rupture of the silicon–carbon bond of the low-k organosilicate model compound Si(OH)3-CH3 by the F⁻ anion in an aqueous medium, 4 further explicit waters, etchant at 1 mol/L, associative path
functional: LC-ωPBE-D3(BJ)/SMD//B3LYP-D4
remark: this method missed its lab check
Gibbs free energy of association of the separated reactants into the reactant complex at 25 °C: 17.5 kJ mol⁻¹
free energy of the Si–F bond-forming transition state TS1 relative to the isolated reactants at 25 °C: 59.1 kJ mol⁻¹
Gibbs free energy change for forming the intermediate adduct from the separated reactants at 25 °C: 46.2 kJ mol⁻¹
G(TS2) − ΣG(isolated reactants) for Si–C bond breaking with H transfer at 25 °C: 173.6 kJ mol⁻¹
Gibbs free energy change from the separated reactants to the product complex at 25 °C: -59.3 kJ mol⁻¹

rock-salt MgO, F(O)-F(O) associate, charge 0, atom: F with 4 Mg at 1.92 to 2.34 Å, part of the defect
functional: r2SCAN ΔSCF
remark: such values missed their lab check, which had only other elements
ΔE_B(F 1s) relative to F_O (q = +1): -2.16 eV
initial-state contribution to the F 1s core-level shift relative to substitutional F on the O site in charge state +1: -1.79 eV
final-state contribution to the F 1s core-level shift relative to F on the O site in charge state +1: -0.37 eV

Fe on Ga's site with added H near the interface of Si3N4 on the polar faces of GaN, 3.2 Å into the GaN from interface 1, the Ga face, (0001), of GaN against Si3N4
functional: hybrid DFT (HSE06)
remark: one site in one model; one charge is only metastable; its depth differs with its charge; not checked against measurements
0/-1 trap level above the GaN valence band edge: 3.87 eV

elementary step RuCl2(CO)3* → RuCl2(CO)2* + CO* on Ru(0001) at an Cl precoverage of 3.9 nm⁻², 1.02 nm² cell
functional: rev-vdW-DF2
remark: this method missed its lab check on clean surfaces' barriers; the saddle has no imaginary mode on a rigid slab; the layer rearranges into a higher form than its reference, and a lower one may exist; any barrier to entering the layer is left out
transition-state energy relative to the gas-phase reactant: -3.86 eV

H loss from adsorbed CH3OH to give CH3O* and H* on Ir(211) after preadsorption of 1.6 C5H5 per nm², 1.82 nm² cell
functional: optB88-vdW//rev-vdW-DF2
remark: the same calculation in rev-vdW-DF2 missed its lab check on clean surfaces' barriers
activation energy from the adsorbed reactant: 0.51 eV
E_a of the reverse step, with the products adsorbed apart as the reference: 1.25 eV

(0001) surface of β-Si3N4 with NH2 and NH coverages of 6.0 and 6.0 nm⁻², surface N atom (bonded to H and Si, and to Si of the adsorbate; donating an H bond to N; level with the adsorbate-free surface's top heavy atom) beside the adsorbed product of the step N-Si(SiCl3)Cl2* + N2H4 → N-Si(SiCl3)Cl(NHNH2)* + HCl (earlier: Si2Cl6 binds at N-H and loses Cl as HCl; SiCl3 = trichlorosilyl), coverage 0.67 per nm²
functional: r2SCAN ΔSCF on r2SCAN+rVV10 geometries
remark: its lab check passed, but had no case like this; the product may have lower forms
N 1s BE (vs. E_vac of the adsorbate-free surface, one-point calibration to experiment): 401.60 eV
nitrogen 1s core-electron binding energy shift (ΔCEBE) from the same level in the substrate: 1.18 eV
initial-state contribution to the N 1s core-level shift relative to the substrate peak: 0.88 eV
final-state component of the N 1s CLS (referenced to the substrate line): 0.30 eV

solid Os(C11H16)(acac)2 (C11H16 has SMILES CC1=CCC2CC1CC=C2C), molecular crystal, space group C2/c, 4 formula units per primitive cell, hypothetical packing copied from the Ru analogue
functional: r2SCAN-D4//rev-vdW-DF2
remark: the same calculation in rev-vdW-DF2 missed its lab check on differences between like compounds
electronic sublimation energy (no vibrational corrections): 115.7 kJ mol⁻¹
estimated sublimation enthalpy ΔH_sub at 298 K (static ΔE_sub − 2RT): 110.7 kJ mol⁻¹
D4 vdW part of the vibrationless sublimation energy: 84.9 kJ mol⁻¹

interstitially incorporated Ni in amorphous In2O3, charge +3, Fermi level at mid-gap, mean over cells' lowest sites
functional: HSE06 on r2SCAN geometries
remark: not checked against measurements; a learned potential made the glass
solution energy relative to a free nickel atom: -6.31 eV

zinc-blende CdTe (F-43m, No. 216), Ge(Cd) defect, charge +2
functional: DFT (r2SCAN)
Te Bader charge (mean of 4 atoms, 2.7 Å from defect centre): -0.45 e
Cd Bader charge (mean of 11 atoms, 4.7 Å from defect centre): 0.60 e

interstitially incorporated Ge in amorphous W64B20N16, relaxed from the largest voids, mean over sites
functional: DFT (r2SCAN)
remark: this method missed its lab check; a learned potential made the glass; a lower path may be missing; the glass settled further at some sites; single hops understate the barrier to diffusion
lowest single-hop migration barrier: 1.78 eV
solution energy at the transition state of the lowest-barrier hop (bulk Ge reference): 2.70 eV

V_O near the HfO2/GaAs(110) interface, 3.2 Å into the amorphous HfO2 from interface 1, the upper (110) face of GaAs against HfO2, at a site bonded to 4 Hf, Fermi level at the VBM of GaAs, against O2 molecules
functional: HISS
remark: one site in one model; a lower structure may be missing; not checked against measurements
E_form(q = +2): 5.57 eV

CoCl2 on Si-precovered (16.1 nm⁻²), Si-terminated CoSi2(111), 1.12 nm² cell
functional: rev-vdW-DF2
remark: it may split as it lands
net Bader charge of the adsorbate: -1.56 e
ΔWF on adsorption: 0.05 eV
highest unscaled harmonic adsorbate frequency ω_max: 319 cm-1

InF3(01-12), reaction In* + 3 F* + en(g) → In vacancy + InF3(en)(g) (en = ethylenediamine) at a top In atom (originally bonded to 6 F), 1.17 nm² cell
functional: RPBE//r2SCAN+rVV10
remark: not checked against measurements
ΔE_rxn per atom removed (overall reaction): 1.78 eV

the aqueous cleavage of the Si-O bond of Si(OH)3-OH by water (helped by NH3), 3 further explicit waters, etchant at 1 mol/L, associative path
functional: ωB97M-V/SMD//B3LYP-D4
remark: this method missed its lab check
Gibbs free energy change from the separated reactants to the product complex at 25 °C: 26.9 kJ mol⁻¹

amorphous SiO2 with a surface OH concentration of 4.1 per nm², reaction O-H* + O-Ni(acac)* → (O)2Ni* + Hacac (later ligand exchange; following O-H* + Ni(acac)2 → O-Ni(acac)* + Hacac; the grafted Ni is bonded to one O, one OH and one Si of the surface), 1.45 nm² cell
functional: r2SCAN+rVV10
remark: not checked against measurements; a structure isn't fully relaxed; one patch of a glass that a learned potential made
ΔE_rxn (separated products, best site found): 2.28 eV

clean GaN (10-10), reaction AsH3(g) → AsH2* + H* (dissociative adsorption; AsH2 goes to the Ga atom and H to the N atom) at two top atoms that face each other across a trough (bare Ga and bare N), 1.32 nm² cell
functional: transition-state theory on rev-vdW-DF2//r2SCAN+rVV10
remark: r2SCAN+rVV10 missed its lab check on barriers
log₁₀ of the rate of crossing the barrier from the gas, per free site, in s⁻¹, at p = 1 Torr and T = 1100 °C: 4.4
lg(k/s⁻¹), adsorbed state → TS, at 700 °C: 11.9
lg(k/s⁻¹), adsorbed state → TS, at 900 °C: 12.1
lg(k/s⁻¹), adsorbed state → TS, at 1100 °C: 12.3

amorphous In-Ga-Zn-O (In:Ga:Zn = 1:4:1), Ga atom (neighbours O at 1.81, 1.83 and 1.91 Å; H at 1.58 Å; nearest metal Ga at 3.02 Å; 1.58 Å from the defect) at an O vacancy holding one H (charge -1; as H on metal; the missing O was bonded to 1 In, 2 Ga and 1 Zn; nearest metals Ga at 1.7 Å, Zn at 2.1 Å, In at 2.3 Å, Ga at 2.6 Å and Ga at 3.4 Å)
functional: HSE06 ΔSCF on r2SCAN geometries
remark: not checked against measurements; a learned potential made the glass; metals trap two of the electrons, and in HSE06 such forms are almost never as stable as charge +1; includes a lasting rearrangement of the glass; without the cell's charged background, about 0.2 eV higher per unit of positive charge
Ga 2p core-level shift (CLS) from the mean Ga binding energy in the pristine film: 0.02 eV

hexagonal La2O3, clean (0001) surface, ordered monolayer of the sulfonic acid C12H26O3S (R-SO3H → RSO3* + H*, R = dodecyl, H* on a surface anion), 2.99 molecules per nm², 2 per cell
functional: rev-vdW-DF2
remark: includes a rearrangement of the surface
count of tail torsion angles in the gauche state: 0 per cell
average number of molecule–surface bonds: 5 per molecule
mean bonding distance between oxygen in the molecule and lanthanum in the surface: 2.91 angstrom

OH-terminated anatase TiO2(001) (4.7 terminal OH nm⁻²), surface Ti atom (bonded to 5 O, and to N of the adsorbate; 1.5 Å below the adsorbate-free surface's top heavy atom; one of 2 alike) beside the adsorbed product of the step O-H* + Zr(NMe2)4 → O-Zr(NMe2)3* + HNMe2, coverage 0.78 per nm²
functional: HSE06 ΔSCF on r2SCAN+rVV10 geometries
remark: its lab check passed, but had no case like this; the real surface's full reconstruction is left out; its calibration, in a metal, may not carry over; the product may have lower forms; less sure, as electrons probably drifted into a level that the hole pulls down; less sure for a transition metal in a compound
Ti 2p3/2 BE (vs. E_vac of the adsorbate-free surface, one-point calibration to experiment): 463.41 eV

C (Fd-3m), Ge on C's site next to interstitial H, net spin 1 μB at charge 0 and 0 μB at charge -1, in a metastable form at charge 0
functional: DFT (r2SCAN)
remark: the pair isn't bound at some charges; such values missed their lab check
Franck–Condon relaxation energy in charge state 0 after a vertical transition from charge state -1: 0.13 eV
Huang–Rhys factor on the q = 0 potential energy surface, starting from the q = -1 structure: 1.6
ħΩ (charge 0, 0/-1 configuration coordinate): 78 meV
Franck–Condon relaxation energy in charge state -1 after a vertical transition from charge state 0: 0.14 eV
Huang–Rhys factor on the q = -1 potential energy surface, starting from the q = 0 structure: 1.7
ħΩ (charge -1, 0/-1 configuration coordinate): 81 meV

amorphous In-Ga-Zn-O (In:Ga:Zn = 4:2:3), In atom (bonded to 5 O; 3.74 Å from the defect) at an O vacancy (charge 0; the missing O was bonded to 1 In, 1 Ga and 2 Zn; nearest metals Ga at 1.5 Å, Zn at 1.7 Å, Zn at 2.1 Å, In at 2.4 Å and Zn at 3.4 Å)
functional: DFT (r2SCAN)
remark: such values missed their lab check, which had only other elements; a learned potential made the glass
¹¹⁵In C_Q: 168 MHz
η (EFG): 0.62

amorphous In-Ga oxide (In:Ga = 2:1), O atom (bonded to 2 In and 1 Ga; 3.71 Å from the defect) at interstitial H (charge +1; as a hydroxyl; nearest metals In at 2.6 Å, Ga at 2.6 Å, In at 2.7 Å, In at 2.8 Å and In at 3.5 Å)
functional: DFT (r2SCAN)
remark: not checked against measurements; a learned potential made the glass; without the cell's charged background, about 0.2 eV higher per unit of positive charge; with the core hole its sign may differ
initial-state O 1s binding energy relative to the average for oxygen in the defect-free film: -0.26 eV
initial-state O 1s core-level binding energy shift relative to the same atom in the defect-free structure: 0.22 eV

ZnO (P6_3mc, No. 186), wurtzite structure, under a constant hydrostatic pressure of 4 GPa, in tension along [0001], other stresses relaxed, stress and strain counted from the hydrostatic state
functional: DFT-PBEsol
true stress σ at a tensile strain of 1%: 1.39 GPa
true stress σ at a tensile strain of 2.5%: 3.71 GPa
true stress σ at a tensile strain of 5%: 7.99 GPa
true stress σ at a tensile strain of 7.5%: 12.8 GPa
true stress σ at a tensile strain of 10%: 17.9 GPa
true stress σ at a tensile strain of 12.5%: 23.1 GPa

amorphous ternary oxide containing indium and gallium in a mole ratio of 1 to 5, O atom (bonded to 1 In and 3 Ga; to 1 In and 2 Ga without the defect; 3.21 Å from the defect) at an O vacancy (charge +2; the missing O was bonded to 3 Ga; nearest metals Ga at 1.6 Å, Ga at 2.4 Å, Ga at 3.1 Å, In at 3.3 Å and Ga at 3.6 Å)
functional: LAK on r2SCAN geometries
remark: such values missed their lab check; a learned potential made the glass; includes a lasting rearrangement of the glass
oxygen-17 quadrupolar coupling C_Q: 2.45 MHz

gaseous SeH(NiPr2), name: (diisopropylamido)hydridoselenium
functional: PBE0-D3(BJ)//ωB97X-D3(BJ)
remark: not checked against measurements
ionization energy without geometry relaxation: 8.01 eV
adiabatic electron affinity (optimised anion fragmented but still loosely held together): 0.66 eV
vertical electron detachment energy of the weakly bound anionic fragment complex: 2.45 eV

clean (110) surface of tantalum, surface Ta atom (bonded to 10 Ta, and to N of the adsorbate; level with the adsorbate-free surface's top heavy atom; one of 2 alike) beside reacted NO (split into N (on Ta) and O (on Ta)), coverage 0.81 per nm²
functional: RPBE ΔSCF on r2SCAN+rVV10 geometries
remark: other products may be lower
Ta 4f7/2 core-level binding energy relative to E_F (calibrated against one experimental peak): 22.21 eV
tantalum 4f7/2 core-electron binding energy shift (ΔCEBE) from the same level in the substrate: 0.65 eV

NbSi2 (P6_222, No. 180), Mg impurity, rich limits set by the pure elements or spontaneous vacancies, ignoring other compounds
functional: DFT (r2SCAN)
remark: not checked against measurements
equilibrium interstitial diffusion activation energy Q in the Nb-rich limit, measured from its lowest-energy site: 4.85 eV
equilibrium interstitial diffusion activation energy Q in the Si-rich limit, measured from its lowest-energy site: 4.05 eV

aqueous complexation reaction [Cr(H2O)6]3+ + C2H7NO = [Cr(C2H8NO)(OH)(H2O)4]3+ + H2O, ligand, in any protonation state: ethanolamine
functional: ωB97M-V/SMD//B3LYP-D4 with no outer waters
remark: this method missed its lab check; the method's mean absolute error on like measurements is 9.3 log units
log10 of the stability constant at 25 °C: 10.2
ΔG°_rxn(25 °C): -58.5 kJ mol⁻¹

amorphous HfO2 with a surface OH density of 6.7 nm⁻², N atom (in C4H13HfN2O; bonded to 2 C and Hf, and to Hf of the surface) of the adsorbed product of the step O-Hf(NMe2)3* + H2O → O-Hf(NMe2)2(OH)* + HNMe2 (earlier: Hf(NMe2)4 binds at O-H and loses NMe2 as HNMe2), coverage 0.84 per nm²
functional: r2SCAN ΔSCF on r2SCAN+rVV10 geometries
remark: its lab check passed, but had no case like this; one small patch, and a learned potential made the glass; the product may have lower forms
N 1s BE (vs. E_vac of the adsorbate-free surface, one-point calibration to experiment): 402.52 eV

perovskite-type BaZrO3 co-doped on the Zr sublattice with 1 Al and 1 Nb per 8 formula units, lowest arrangement found, stress-free, space group Pm-3m
functional: r2SCAN+rVV10
remark: not checked against measurements
calculated band-gap energy: 2.98 eV

gas-phase complex formed between ZrF4 and HN(CH3)2 before protolysis releases HF and leaves Zr(N(CH3)2)F3, singlet
functional: PW6B95-D3(BJ)//ωB97X-D3(BJ)
remark: not checked against measurements
H − H(separated reactants) at 298 K: -105.5 kJ mol⁻¹

amorphous In-Ga-Zn-O (In:Ga:Zn = 5:1:6), O atom (bonded to 1 In and 2 Zn; to 2 In and 2 Zn without the defect; 3.91 Å from the defect) at interstitial H (charge -1; as H on metal; nearest metals Zn at 1.7 Å, In at 1.9 Å, Zn at 2.2 Å, Zn at 3.3 Å and In at 3.5 Å)
functional: DFT (r2SCAN)
remark: such values missed their lab check; a learned potential made the glass; usually not the lowest form at this charge
oxygen-17 quadrupolar coupling C_Q: 3.51 MHz
η (EFG): 0.63